| compound | space group | functional | remark | energy of formation [eV/atom] |
|---|---|---|---|---|
| monoclinic AlGaSSe$_2$ | Cc, #9 | PET-OMAD-S (machine-learned potential) | - | -0.7 |
| rhombohedral AlCo$_3$Ag | R3m, #160 | MACE-MPA-0 (machine-learned potential) | - | 0.1 |
| monoclinic LiCrO$_2$ | C2/m, #12 | PBEsol | - | -2.1 |
| tetragonal YMnNiGe$_2$ | I-4m2, #119 | LDA | doubtful: it includes the strain energy of another functional's geometry | -0.6 |
| rhombohedral V$_4$N$_3$ | R-3m, #166 | RPA@r2SCAN | - | -1.0 |
| tetragonal BaPtHgGa$_2$ | I-4m2, #119 | HSE06 | doubtful: it includes the strain energy of another functional's geometry | -0.6 |
| orthorhombic CdInBr$_3$ | Pnma, #62 | MACE-MPA-0 (machine-learned potential) | - | -0.9 |
| SrPb4Te2Se3 | Cm | PBEsol | - | -0.7 |
| trigonal Ti$_3$PtS$_8$ | P-3m1, #164 | vdW-DF2 | - | -1.2 |
| orthorhombic Sr$_4$Cu$_6$AlGa | Fmm2, #42 | PBEsol | - | -0.1 |
| monoclinic PtNi$_3$Ge$_4$ | Pm, #6 | BLYP | - | -0.2 |
| tetragonal Ag$_2$TlSe$_2$ | I4/mmm, #139 | LDA | doubtful: it includes the strain energy of another functional's geometry | 0.0 |